DFT results

## Mo2SiGe, (100)-cut slab, t ≈ 10 Å, outermost Mo atoms replaced with V
PBE results
electronic density of states near the Fermi level (within about 0.2 eV): 0.821 states/eV per atom

## Rb4ClF3 in Pm-3m
SevenNet-0 (machine-learned potential) results
bulk modulus B0: 19 GPa

## MgCdTe2 in P3m1, neutral Cd vacancy (V_Cd), 36-atom supercell, referenced to the pure elements
MACE-MPA-0 (machine-learned potential) results
E_f: 1.48 eV

## RbLiSe in P4/nmm
r2SCAN results
calculated largest gap near EF: 2.994 eV
calculated ε(lowest unoccupied) − ε(highest occupied): 2.994 eV

## L12 AuCu3(111) in Pm-3m, thickness t = 8.6 Å
rSCAN results
remark: doubtful: it includes the strain energy of another functional's geometry
γ_surf: 1.28 J m-2

## α-GeTe in R3m, (11-20) surface, 8.4 Å film
LAK results
IP: 4.74 eV

## TaVS5 in Pmm2, atomically thin sheet, 1L nanosheet
r2SCAN+D3(BJ) results
electronic density of states near the Fermi level (within about 0.2 eV): 0.205 states/eV per atom

## Ba2FeNbO6 in P4/mmm, neutral Ba vacancy (V_Ba), 30 atoms/cell
HSEsol results
remark: not the ground state
total spin magnetic moment of the cell: 13 μB
largest local spin magnetic moment μ_spin: 3.689 μB

## Cd3ZnSe2Te2 in Cm
HSE06@PBE results
calculated Eg (direct): 1.097 eV

## Si2CGe in Pm, neutral C vacancy (V_C) (next to 3 Ge and 1 Si), 32 atoms/cell
PBEsol results
avg. 1NN radial relaxation around the defect (+ outward, − inward): -0.207 Å
maximum atomic displacement in the host lattice: 1.529 Å

## AgSe(110) in F-43m, thickness t = 10.5 Å
PBE results
electronic density of states near the Fermi level (within about 0.2 eV): 0.957 states/eV per atom

## CoAl(100) in Pmmn, thickness t = 9.4 Å
PBE results
γ_surf: 1.94 J m-2